Q: What does PBEsol at r2SCAN's lattice give for a Lu–C defect pair (Lu_Hf–C_O) in baddeleyite-type hafnium(IV) oxide (charge +2, at a 3-fold site of O, C1 symmetry, local vibrational mode: the 2nd highest of 2, mainly a stretch of O-C) (remark: its lab check passed, but had no case like this)?
A: The harmonic frequency ω is 902 cm⁻¹.

Task: estimate the rev-vdW-DF2 result for the band of the Si-H stretch of SiH bonded to three Si (3 modes per cell) at the reacting site after the step PH3(g) → PH2* + H* (at two bonded surface atoms (bare Si and bare Si)) on otherwise H-terminated Si(110) (1.3 nm² cell) (remark: the product may have lower forms).
Answer: ω_harm (intensity-weighted mean) 2085 cm⁻¹

Q: What does HSE06 at r2SCAN's lattice give for a Si–C defect pair (Si_C–C_Si) in 4H-carborundum (4H polytype, charge 0, Cs symmetry, local vibrational mode: the highest of 4) (remark: may lie within the host's longitudinal optical band)?
A: The harmonic frequency ω is 995 cm⁻¹.

Task: estimate the r2SCAN+rVV10 result for the band of the scissor of SiH2 bonded to two O (one mode per cell) at the reacting site after the step O-SiH2I* + H2O → O-SiH2(OH)* + HI (earlier: SiH2I2 binds at O-H and loses I as HI) on α-cristobalite SiO2(101) slab bearing 4.9 single silanols (≡Si-OH) per square nanometer of surface (1.6 nm² cell) (remark: such values missed their lab check in r2SCAN+rVV10; the product may have lower forms).
Answer: harmonic frequency ω 984 cm⁻¹

Q: What does rev-vdW-DF2 give for the band of the twist of NH2 bonded to two Si (mixed with the Mo-N stretch of N bonded to Mo and Si; Si-N stretch of N bonded to Mo and Si; the lower in wavenumber of 2 such; one mode per cell) at the reacting site after the step N-MoF5* + N2H4 → N-MoF4(NHNH2)* + HF (earlier: MoF6 binds at N-H and loses F as HF; one surface proton had also moved) on β-Si3N4(0001) surface terminated with 6.0 NH2 and 6.0 NH per nm² (1.5 nm² cell) (remark: such values missed their lab check in r2SCAN+rVV10; the product may have lower forms)?
A: The harmonic frequency ω is 1063 cm⁻¹.

Task: estimate the RPBE at r2SCAN's lattice result for a H–vacancy defect pair (H_i–V_O) in zircon-type hafnium(IV) silicate (charge -1, C1 symmetry, local vibrational mode: the highest of 2).
Answer: harmonic frequency ω 1502 cm⁻¹

Q: What does rev-vdW-DF2 give for the band of the antisymmetric N-H stretch of weakly hydrogen-bonded NH2 bonded to Al (one mode per cell) at the reacting site after the step N-H* + Hf(NMe2)4 → N-Hf(NMe2)3* + HNMe2 on (10-10) surface of AlN with one NH2 group bonded to each outermost aluminum and one hydrogen atom to each outermost nitrogen (0.9 nm² cell) (remark: the product may have lower forms)?
A: The harmonic frequency ω is 3455 cm⁻¹.

Task: estimate the PBEsol at r2SCAN's lattice result for a vacancy–B defect pair (V_O–B_Mg) in B1 magnesium monoxide (charge +3, Cs symmetry, local vibrational mode: the 2nd highest of 4) (remark: its lab check passed, but had no case like this).
Answer: harmonic frequency ω 1131 cm⁻¹

Q: What does ωB97X-D3(BJ) give for gaseous Ni(OH)⁺ (triplet, cation of: hydroxonickel)?
A: The vibrational wavenumber in the harmonic approximation (mode 1 out of 3, lowest first) is 604 cm⁻¹, the vibrational wavenumber in the harmonic approximation (mode 2 out of 3, lowest first) is 756 cm⁻¹ and the vibrational wavenumber in the harmonic approximation (mode 3 out of 3, lowest first) is 3788 cm⁻¹.

Task: estimate the PBEsol result for the band of the Ge-H stretch of GeH bonded to three Ge (2 modes per cell) at the reacting site after the step SiH2Cl2(g) → SiHCl2* + H* (at two bonded surface atoms (bare Ge and bare Ge)) on otherwise H-terminated Ge(110) (1.4 nm² cell) (remark: the product may have lower forms).
Answer: ω_harm (intensity-weighted mean) 1999 cm⁻¹

Q: What does HSE06 at r2SCAN's lattice give for a H–N defect pair (H_i–N_O) in monoclinic gallium sesquioxide (charge 0, at a 3-fold site of O, Cs symmetry, local vibrational mode: the 3rd highest of 3, a bend or wag of H across its bond to N)?
A: The harmonic frequency ω is 1217 cm⁻¹.

Q: What does ωB97X-D3(BJ) give for gaseous Ru(OH) (name: hydroxoruthenium)?
A: The vibrational wavenumber in the harmonic approximation (mode 1 out of 3, lowest first) is 591 cm⁻¹, the vibrational wavenumber in the harmonic approximation (mode 2 out of 3, lowest first) is 745 cm⁻¹ and the vibrational wavenumber in the harmonic approximation (mode 3 out of 3, lowest first) is 3856 cm⁻¹.

Task: estimate the ωB97X-D3(BJ) result for gaseous Nb(NH2)⁺ (quartet, cation of: amidoniobium).
Answer: vibrational wavenumber in the harmonic approximation (mode 1 out of 6, lowest first) 488 cm⁻¹, vibrational wavenumber in the harmonic approximation (mode 2 out of 6, lowest first) 686 cm⁻¹, vibrational wavenumber in the harmonic approximation (mode 3 out of 6, lowest first) 731 cm⁻¹, vibrational wavenumber in the harmonic approximation (mode 4 out of 6, lowest first) 1586 cm⁻¹, vibrational wavenumber in the harmonic approximation (mode 5 out of 6, lowest first) 3496 cm⁻¹ and vibrational wavenumber in the harmonic approximation (mode 6 out of 6, lowest first) 3572 cm⁻¹

Task: estimate the PBEsol at r2SCAN's lattice result for antisite N on the Ga sublattice (N_Ga) in hexagonal gallium mononitride (charge +1, C3v symmetry, local vibrational mode: the 3rd highest of 5, mostly of atoms other than the defect's N, in a phonon gap) (remark: its lab check passed, but had no case like this).
Answer: harmonic frequency ω 444 cm⁻¹

Task: estimate the ωB97X-D3(BJ) result for gaseous S2Cl2⁻ (doublet, anion of: disulfur dichloride).
Answer: vibrational wavenumber in the harmonic approximation (mode 1 out of 6, lowest first) 32 cm⁻¹, vibrational wavenumber in the harmonic approximation (mode 2 out of 6, lowest first) 74 cm⁻¹, vibrational wavenumber in the harmonic approximation (mode 3 out of 6, lowest first) 176 cm⁻¹, vibrational wavenumber in the harmonic approximation (mode 4 out of 6, lowest first) 214 cm⁻¹, vibrational wavenumber in the harmonic approximation (mode 5 out of 6, lowest first) 403 cm⁻¹ and vibrational wavenumber in the harmonic approximation (mode 6 out of 6, lowest first) 596 cm⁻¹

Q: What does HSE06 at r2SCAN's lattice give for a H–H defect pair (H_i–H_i) in anatase titanium(IV) oxide (I4_1/amd) (charge +2, C2h symmetry, local vibrational mode: the 2nd highest of 4, shared by the defect's H and H)?
A: The harmonic frequency ω is 3637 cm⁻¹.

Task: estimate the PBEsol result for the band of the bend of OH bonded to two Al (the 2nd highest in wavenumber of 3 such; 2 modes per cell) at the reacting site after the step O-H* + SiMe3(NMe2) → O-SiMe3* + HNMe2 on hydroxylated α-Al2O3(0001), with 15.3 bridging OH per nm² (1.4 nm² cell) (remark: such values missed their lab check in r2SCAN+rVV10; the product may have lower forms; less sure, as it couples to atoms that were held).
Answer: ω_harm (intensity-weighted mean) 803 cm⁻¹